6H-SiC in P63mc, O substituting for C (site 3 of 3), 1 in 24
functional: r²SCAN
remark: doubtful: the cell, or its vacuum, may be too small for this result
doped-site bond distance d_avg, averaged over the 4 nearest neighbours: 2.145 angstrom

alpha-OSn, substitutional Br impurity at the O site, 1/16 substitution
functional: r²SCAN+rVV10
doped-site bond distance d_avg, averaged over the 4 nearest neighbours: 2.907 angstrom
atomic volume change ΔΩ/Ω0: 9.012 %